{"formula": "cubic LiPd2P", "sg": "Fm-3m, No. 225", "xc": "r²SCAN", "mass per unit volume [g/cm3]": 8.01, "energy above the convex hull of competing phases [meV/atom]": 160, "E_coh per atom [eV/atom]": 3.80, "Fermi-level density of states [per eV per atom]": 0.47}
{"formula": "orthorhombic ReIr", "sg": "Pmma, No. 51", "xc": "r²SCAN", "computed bandgap [eV]": 0.00}
{"formula": "Y2Co3Al9", "sg": "C2/c", "xc": "r²SCAN", "Fermi velocity [10⁵ m/s]": 3.38}
{"formula": "rhombohedral La3Pd4", "sg": "R-3, No. 148", "case": "spin-orbit: if heavy", "xc": "r²SCAN", "ω_log (r2SCAN, with any SOC correction) [meV]": 7.8, "clean-limit London penetration depth (r2SCAN, with any spin-orbit correction) [nm]": 95, "coherence length ξ of the defect-free superconductor from r2SCAN, with any correction for spin-orbit interaction [nm]": 493, "electron–phonon coupling constant times mean square phonon energy [meV²]": 44}
{"formula": "triclinic Sr2Te7O16", "sg": "P1, No. 1", "xc": "HSE06", "computed bandgap [eV]": 3.63}
{"formula": "Y6C2O2N", "sg": "C2/m", "xc": "r²SCAN", "mass per unit volume [g/cm3]": 5.44, "energy above the convex hull of competing phases [meV/atom]": 15, "E_coh per atom [eV/atom]": 6.36, "Fermi-level density of states [per eV per atom]": 0.21}
{"formula": "Bi2Ti4O11", "sg": "C2/c", "lab value": "density 6.1 g/cm³ (single crystal, pycnometric)", "xc": "r2SCAN+rVV10", "mass per unit volume [g/cm3]": 6.32, "energy above the convex hull of competing phases [meV/atom]": -1, "E_coh per atom [eV/atom]": 6.11}
{"formula": "rhombohedral LaBi3Ge3Se3S9", "sg": "R3c, No. 161", "case": "temperature: 300", "xc": "Boltzmann equation in r2SCAN", "lattice thermal conductivity (κ_xx + κ_yy + κ_zz)/3 at 300 K (r2SCAN, BTE) [W/m-K]": 0.44, "r2SCAN BTE phonon thermal conductivity κ_ph in the direction of poorest heat conduction at 300 K [W/m-K]": 0.42, "r2SCAN Boltzmann-transport lattice thermal conductivity anisotropy (highest/lowest direction) at 300 K": 1.06, "mean phonon Γ/ω (r2SCAN, 300 K) [%]": 3.8, "r2SCAN coherence fraction κ_C/(κ_P + κ_C) at 300 K [%]": 40}